crystal; case; method; remark; potential energy (relative to the slab at rest and the projectile far away) [eV]
bare monoclinic HfO2(-111); one impact of a neutral 5 eV Cl atom, incident along the normal, aimed at a point 0.1 Å from the highest Hf atom, on a line that passes 1.69 Å from O at the top and 0.10 Å from Hf 0.9 Å below the top, slab at 0 K, at the moment of the greatest force on the projectile; PBEsol on r²SCAN geometries; "not checked against measurements; one trajectory, not a mean"; 3.51